Computed values

CHOH adsorbed on Ru(10-15) precovered with 1.2 dmpd per nm² (1.69 nm² cell, dmpd: 2,4-dimethylpentadienyl) was studied in rev-vdW-DF2 (remark: this method missed its lab check on clean surfaces), where its formation energy (against CH4(g), H2O(g) and H2(g)) equals 0.79 eV.
NH2NH on Mo(110) with 12.5 preadsorbed CO per nm² (supercell area of 1.12 nm²) was studied in optB88-vdW//rev-vdW-DF2 (remark: the same calculation in rev-vdW-DF2 missed its lab check on clean surfaces), where its formation energy (against NH3(g) and H2(g)) equals 0.29 eV and its change in adsorption energy from the clean surface (positive if weaker) equals 0.69 eV.
H adatom on Rh(211) precovered with 7.5 C atoms per nm² (supercell area of 1.07 nm²) was studied in optB88-vdW//rev-vdW-DF2 (remark: the same calculation in rev-vdW-DF2 missed its lab check on clean surfaces; the surface itself rearranges; the search may have missed a lower arrangement of the layer; may include a further rebuilding of the surface), where its formation energy (against H2(g)) equals -0.55 eV and its change in adsorption energy from the clean surface (positive if weaker) equals -0.03 eV.
cyclo-C(O)CCCHCHCH adsorbed on Ir(100) was studied in rev-vdW-DF2 (remark: this method missed its lab check), where its formation energy (against H2O(g), CH4(g) and H2(g)) equals 6.23 eV.
Within HISS, a Si vacancy defect near the (111) Si/SiO2 interface (3.8 Å past interface 2 into silicon, position bonded to 4 Si, electron chemical potential at the Si VBM, atomic chemical potential from Si) (remark: one site in one model; a nearby site is lower; a lower state of another sort isn't counted; not checked against measurements) is found to have a formation energy (charge +1) of 4.19 eV and a formation energy (charge -1) of 5.47 eV.
Ti substituting for Si close to the interface of SiO2 with the polar 4H-SiC surfaces (1.3 Å into the 4H-SiC from interface 2, the C face, (000-1), of 4H-SiC against SiO2, at a site bonded to 4 C, Fermi level at the VBM of 4H-SiC, against hcp Ti and Si) was studied in DFT-r2SCAN (remark: one site in one model; includes a wider rearrangement of the stack; not checked against measurements), where its formation energy (charge +2) equals 2.41 eV.
SiICH3 adsorbed on Si/Ti-terminated C54-TiSi2(131) (axes a < b < c) was studied in rev-vdW-DF2 (remark: this method missed its lab check), where its formation energy (against CH4(g), SiH4(g), HI(g) and H2(g)) equals -1.95 eV.
Within r2SCAN+rVV10//rev-vdW-DF2, Al(CH3)3F/Pt(111) (remark: the same calculation in rev-vdW-DF2 missed its lab check; a bond is so stretched that an adsorbate may be little more than its pieces) is found to have a formation energy (against Al(s), CH4(g), HF(g) and H2(g)) of -2.21 eV.